In$_3$AuCo$_2$Ni$_4$ (space group Pm, no. 6) / MACE-MPA-0 (machine-learned potential) / incompressibility: 93 GPa
AgYCaSrSe$_4$ (space group P2/m, no. 10) / PBEsol / incompressibility: 58 GPa
PdLaGe$_2$Si (space group I4mm, no. 107) / PET-OMAD-S (machine-learned potential) / incompressibility: 98 GPa
CuAgSrGe$_2$ (space group F222, no. 22) / r2SCAN / incompressibility: 75 GPa
Mg3Hf2TiPd6 (space group Cmmm) / PBEsol / incompressibility: 100 GPa
Ti3Fe5RuSi3 (space group Imm2) / BEEF-vdW / incompressibility: 229 GPa
ordered Hf$_{1.5}$Zr$_{0.5}$Rh (space group P4/mmm, no. 123) / PET-OMAD-S (machine-learned potential) / incompressibility: 135 GPa
YMn2PN (space group Cmcm) / PET-OMat-S (machine-learned potential) / incompressibility: 155 GPa
AuRuIr$_2$Ca$_2$ (space group C2/m, no. 12) / PET-OMat-S (machine-learned potential) / incompressibility: 131 GPa
Co$_2$RbSe$_2$ (space group I4/mmm, no. 139) / r2SCAN (remark: doubtful: it relaxed to a cell whose proportions differ from the given one's by over 8%) / incompressibility: 40 GPa
FeTlRb$_2$O$_4$ (space group I-4, no. 82) / r2SCAN (remark: not the ground state) / incompressibility: 49 GPa
Cr$_3$MoTi$_2$ (space group P4/mmm, no. 123) / MACE-MPA-0 (machine-learned potential) / incompressibility: 180 GPa
NiRb$_2$Br$_5$ (space group I4mm, no. 107) / PBEsol / incompressibility: 13 GPa
SrNi4O8 (space group R-3m) / r2SCAN (remark: doubtful: the cell is unstable against strain in DFT) / incompressibility: 102 GPa
SnGa$_2$Y$_3$Ge (space group Cm, no. 8) / PBEsol / incompressibility: 77 GPa
FeMnGe (space group Pnma, no. 62) / PBEsol / incompressibility: 171 GPa
Au$_3$BaGe (space group P4/nmm, no. 129) / PET-MAD-S 1.6 (machine-learned potential) / incompressibility: 67 GPa
AlMg$_3$Ba$_2$Ge$_4$ (space group P-4m2, no. 115) / HSE06 / incompressibility: 49 GPa
BiCuCa (space group Pnma, no. 62) / SevenNet-0 (machine-learned potential) / incompressibility: 44 GPa
LaCoPdSb2 (space group P4/nmm) / PBEsol / incompressibility: 116 GPa
Zr3TiTa2Ge4 (space group Amm2) / PET-OMat-S (machine-learned potential) / incompressibility: 143 GPa
Zr$_5$Se$_4$ (space group I4/m, no. 87) / MACE-MPA-0 (machine-learned potential) / incompressibility: 85 GPa
B<sub>4</sub>Co<sub>6</sub>MnNi (space group Amm2) / MACE-MPA-0 (machine-learned potential) / incompressibility: 206 GPa
PtTa$_4$ (space group I4/m, no. 87) / PBEsol / incompressibility: 230 GPa